Calculated properties

When Cu2GaAlTe4 [I-42m] is calculated with PBEsol, the mean atomic volume is 26.8 Å3/atom.
When ordered Mg0.5Cd0.25Zn0.25Te0.5Se0.5 [Pmm2, no. 25] is calculated with vdW-DF3-opt1, the m_e* is 0.13 m0.
When ordered HgSn0.5Ge0.5As2 [I-42m, no. 121] is calculated with WC, the electronic density of states near the Fermi level (within about 0.4 eV) is 0.212 states/eV per atom.
We ran r²SCAN+D3(BJ)-ATM on ZrWSn2Se3S5 [P1] and found that its formation energy per atom is -0.77 eV atom⁻¹.